DFT results

Electrons in Ru2Si3 (space group Pbcn) was studied in r²SCAN+SOC (remark: The undoped crystal's own electrons and holes change the coefficient by 10 μV/K or more up to 10¹⁸ per cm³ at 600 K and up to 10¹⁹ at 900 K, and the second set's often at heavier doping and lower temperature too. Those values, of which some even have their sign reversed, hang on the gap, and on giving electrons and holes the same relaxation time. HSE06 gives these bands a gap of 1.08 eV), where its Seebeck coefficient at 600 K and a carrier concentration of 1e+18 cm⁻³ equals -610 uV/K, its Seebeck coefficient at 600 K and a carrier concentration of 1e+19 cm⁻³ equals -452 uV/K, its Seebeck coefficient at 600 K and a carrier concentration of 1e+20 cm⁻³ equals -257 uV/K and its Seebeck coefficient at 600 K and a carrier concentration of 1e+21 cm⁻³ equals -82 uV/K.
Within r²SCAN+SOC, hole carriers in PrP (space group Fm-3m) (remark: The undoped crystal's own electrons and holes change the coefficient by 10 μV/K or more up to 10²⁰ per cm³ at 300 K, up to 10²¹ at 600 K and up to 10²¹ at 900 K, and the second set's often at heavier doping and lower temperature too. Those values, of which some even have their sign reversed, hang on the overlap, and on giving electrons and holes the same relaxation time. r2SCAN can close a real gap. In the DFT code and without spin-orbit coupling, HSE06 gives these bands no gap) is found to have a Seebeck coefficient at 600 K and a carrier concentration of 1e+18 cm⁻³ of -8 uV/K, a Seebeck coefficient at 600 K and a carrier concentration of 1e+19 cm⁻³ of -7 uV/K, a Seebeck coefficient at 600 K and a carrier concentration of 1e+20 cm⁻³ of -1 uV/K and a Seebeck coefficient at 600 K and a carrier concentration of 1e+21 cm⁻³ of 50 uV/K.
Conduction-band electrons in Ca3BO3As (space group P6_3/mmc) was studied in HSE06+SOC, where its Seebeck coefficient at 600 K and a carrier concentration of 1e+18 cm⁻³ equals -454 uV/K, its Seebeck coefficient at 600 K and a carrier concentration of 1e+19 cm⁻³ equals -266 uV/K, its Seebeck coefficient at 600 K and a carrier concentration of 1e+20 cm⁻³ equals -148 uV/K and its Seebeck coefficient at 600 K and a carrier concentration of 1e+21 cm⁻³ equals -98 uV/K.
Within r²SCAN+SOC, hole carriers in GaYI (space group P-3m1) (remark: The undoped crystal's own electrons and holes change the coefficient by 10 μV/K or more up to 10²¹ per cm³ at 300 K, up to 10²¹ at 600 K and up to 10²¹ at 900 K, and the second set's often at heavier doping and lower temperature too. Those values, of which some even have their sign reversed, hang on the overlap, and on giving electrons and holes the same relaxation time. r2SCAN can close a real gap. HSE06 gives these bands no gap) is found to have a Seebeck coefficient at 600 K and a carrier concentration of 1e+18 cm⁻³ of -66 uV/K, a Seebeck coefficient at 600 K and a carrier concentration of 1e+19 cm⁻³ of -66 uV/K, a Seebeck coefficient at 600 K and a carrier concentration of 1e+20 cm⁻³ of -66 uV/K and a Seebeck coefficient at 600 K and a carrier concentration of 1e+21 cm⁻³ of -9 uV/K.
Within r²SCAN+SOC, holes in galena (PbS) (space group Fm-3m) (remark: The undoped crystal's own electrons and holes change the coefficient by 10 μV/K or more up to 10¹⁸ per cm³ at 300 K, up to 10¹⁹ at 600 K and up to 10¹⁹ at 900 K, and the second set's often at heavier doping and lower temperature too. Those values hang on the gap, and on giving electrons and holes the same relaxation time. r2SCAN usually makes a gap too narrow. HSE06 gives these bands a gap of 0.29 eV) is found to have a Seebeck coefficient at 600 K and a carrier concentration of 1e+18 cm⁻³ of 58 uV/K, a Seebeck coefficient at 600 K and a carrier concentration of 1e+19 cm⁻³ of 201 uV/K and a Seebeck coefficient at 600 K and a carrier concentration of 1e+20 cm⁻³ of 114 uV/K.
Within HSE06+SOC, conduction-band electrons in Sn2PO4Cl (space group Ama2) is found to have a Seebeck coefficient at 600 K and a carrier concentration of 1e+18 cm⁻³ of -611 uV/K, a Seebeck coefficient at 600 K and a carrier concentration of 1e+19 cm⁻³ of -413 uV/K, a Seebeck coefficient at 600 K and a carrier concentration of 1e+20 cm⁻³ of -225 uV/K and a Seebeck coefficient at 600 K and a carrier concentration of 1e+21 cm⁻³ of -81 uV/K.
Within r²SCAN+SOC, conduction-band electrons in Sn4Bi2Se7 (space group C2/m) (remark: The undoped crystal's own electrons and holes change the coefficient by 10 μV/K or more up to 10²⁰ per cm³ at 300 K, up to 10²⁰ at 600 K and up to 10²¹ at 900 K, and the second set's often at heavier doping and lower temperature too. Those values hang on the overlap, and on giving electrons and holes the same relaxation time. r2SCAN can close a real gap. HSE06 gives these bands no gap) is found to have a Seebeck coefficient at 600 K and a carrier concentration of 1e+18 cm⁻³ of -49 uV/K, a Seebeck coefficient at 600 K and a carrier concentration of 1e+19 cm⁻³ of -52 uV/K, a Seebeck coefficient at 600 K and a carrier concentration of 1e+20 cm⁻³ of -74 uV/K and a Seebeck coefficient at 600 K and a carrier concentration of 1e+21 cm⁻³ of -40 uV/K.
Within r²SCAN+SOC, conduction-band electrons in K2O2 (space group Cmce) is found to have a Seebeck coefficient at 600 K and a carrier concentration of 1e+18 cm⁻³ of -665 uV/K, a Seebeck coefficient at 600 K and a carrier concentration of 1e+19 cm⁻³ of -467 uV/K, a Seebeck coefficient at 600 K and a carrier concentration of 1e+20 cm⁻³ of -273 uV/K and a Seebeck coefficient at 600 K and a carrier concentration of 1e+21 cm⁻³ of -105 uV/K.
Within r²SCAN+SOC, conduction-band electrons in BaSi7P10 (space group P1) (remark: The undoped crystal's own electrons and holes change the coefficient by 10 μV/K or more up to 10¹⁸ per cm³ at 900 K, and the second set's often at heavier doping and lower temperature too. Those values hang on the gap, and on giving electrons and holes the same relaxation time. r2SCAN usually makes a gap too narrow. HSE06 gives these bands a gap of 1.38 eV) is found to have a Seebeck coefficient at 600 K and a carrier concentration of 1e+18 cm⁻³ of -560 uV/K, a Seebeck coefficient at 600 K and a carrier concentration of 1e+19 cm⁻³ of -366 uV/K, a Seebeck coefficient at 600 K and a carrier concentration of 1e+20 cm⁻³ of -196 uV/K and a Seebeck coefficient at 600 K and a carrier concentration of 1e+21 cm⁻³ of -74 uV/K.
Within r²SCAN+SOC, holes in Ca4SnSe5 (space group C2/m) is found to have a Seebeck coefficient at 600 K and a carrier concentration of 1e+18 cm⁻³ of 695 uV/K, a Seebeck coefficient at 600 K and a carrier concentration of 1e+19 cm⁻³ of 496 uV/K, a Seebeck coefficient at 600 K and a carrier concentration of 1e+20 cm⁻³ of 300 uV/K and a Seebeck coefficient at 600 K and a carrier concentration of 1e+21 cm⁻³ of 116 uV/K.
Within HSE06+SOC, conduction-band electrons in (UO2)2(C2O4)(OH)2·2H2O (space group P-1) (remark: The electrons are so heavy that they may hop rather than move in bands, which the calculation assumes) is found to have a Seebeck coefficient at 600 K and a carrier concentration of 1e+18 cm⁻³ of -849 uV/K, a Seebeck coefficient at 600 K and a carrier concentration of 1e+19 cm⁻³ of -651 uV/K, a Seebeck coefficient at 600 K and a carrier concentration of 1e+20 cm⁻³ of -452 uV/K and a Seebeck coefficient at 600 K and a carrier concentration of 1e+21 cm⁻³ of -251 uV/K.
Within HSE06+SOC, conduction-band electrons in β-SnS is found to have a Seebeck coefficient at 600 K and a carrier concentration of 1e+18 cm⁻³ of -440 uV/K, a Seebeck coefficient at 600 K and a carrier concentration of 1e+19 cm⁻³ of -256 uV/K and a Seebeck coefficient at 600 K and a carrier concentration of 1e+20 cm⁻³ of -100 uV/K.